Simulation summary

At the PET-OMat-S (machine-learned potential) level, TaCu2 (space group P6/mmm) (remark: without LO-TO splitting) shows a highest zone-center phonon of 259 cm-1.